Formula; Case; Theory; Largest harmonic vibrational wave number ν̃ [cm⁻¹]
water-solvated [Pt(C2H4NO2)2] complex; "square planar, singlet, ligand bound by 2 amine N and 2 carboxyl O; ligand, in any protonation state: glycinate"; B3LYP-D4/C-PCM with no outer waters; 3519